Computed values

| Crystal | Space group | System | Method | net magnetization [μB/atom] |
|---|---|---|---|---|
| Sr2HfRuO6 | I4/m | biaxially strained by -2% in the (100) plane | RPBE | 0.20 |